| Compound | Symmetry | System | Theory | Result |
|---|---|---|---|---|
| WBO<sub>4</sub> | I-4, No. 82 | - | DFT (r2SCAN) | average DOS within approximately ±0.4 eV of the Fermi level 0.417 states/eV per atom |
| Ag2AlInSe4 | P21 | 2 + 2 superlattice | DFT (PBEsol) | calculated band gap 0.0 eV |
| HfTiSe<sub>3</sub> | P2<sub>1</sub>/m, No. 11 | - | DFT (r2SCAN) | average DOS within approximately ±0.4 eV of the Fermi level 0.565 states/eV per atom |
| ZrTaNbN | P4mm, No. 99 | (1,1) superlattice | DFT (LDA) | average DOS within approximately ±0.4 eV of the Fermi level 0.749 states/eV per atom |
| Sr2Pt4SnGeSi2 | P21/m | 2 + 2 superlattice | DFT (r2SCAN) | mean bond length at the Ge site for 4-fold coordination 2.621 Å; mean bond length at the Sn site for 4-fold coordination 2.730 Å |
| SrCaGe<sub>2</sub>O<sub>6</sub> | Pmma, No. 51 | (2,2) superlattice | HISS | m<sub>e</sub>* 0.25 mₑ |
| VPd<sub>2</sub>Pt<sub>2</sub> | P4/m, No. 83 | (1,1) superlattice | DFT (PBEsol) | cell volume per atom 14 Å^3/atom |
| NbVSe<sub>4</sub> | R3m, No. 160 | (2,2) superlattice | rev-vdW-DF2 | cell volume per atom 21 Å^3/atom |